Computed values

## In2NP (P3m1), ordered, space group P3m1, 50% unlike pairs
PET-OMat-S (machine-learned potential) results
energy relative to the P3m1 order with 25% unlike pairs: 12.12 meV/atom

## Sn3SSe3Te2 (P3m1), P3m1 order with 12% unlike pairs
HSE06+D3(BJ) results
remark: doubtful: it includes the strain energy of another functional's geometry
energy relative to the P3m1 order with 25% unlike pairs: -0.779 meV/atom

## Ti2Si2MoC5 (P3m1), P3m1 order with 12% unlike pairs
DFT-LDA results
remark: doubtful: it includes the strain energy of another functional's geometry
energy relative to the P3m1 order with 25% unlike pairs: 11.65 meV/atom

## ordered Cd0.625Hg0.375S (P3m1), ordered, space group P3m1, 38% unlike pairs
PET-OMat-S (machine-learned potential) results
energy relative to the P3m1 order with 25% unlike pairs: 0.381 meV/atom

## ordered Al0.5Ga0.5N (P3m1), ordered, space group P3m1, 12% unlike pairs
r²SCAN results
energy relative to the P3m1 order with 25% unlike pairs: -0.575 meV/atom